V_O + H near the interface of a-Al2O3 on a-SiO2, in the amorphous Al2O3, 1.2 Å away from interface 2 / TASK (remark: one site in one model; the passivant doesn't stay bonded at the defect; includes a wider rearrangement of the stack; an unsure charge correction; the same calculation in HSE06 missed its lab check) / trap energy E_T − E_V for the +3/+1 transition, with respect to the a-Al2O3 valence band: 1.57 eV